{"compound": "Ga5AlP6", "space_group": "Cm", "method": "PBEsol", "minimum distance from Ga to its nearest neighbors [angstrom]": 2.354, "maximum first-shell bond length around gallium [angstrom]": 2.357}
{"compound": "monoclinic Ga6AlAs6Sb", "space_group": "Cm, no. 8", "method": "PBEsol", "minimum distance from Ga to its nearest neighbors [angstrom]": 2.454, "maximum first-shell bond length around gallium [angstrom]": 2.619}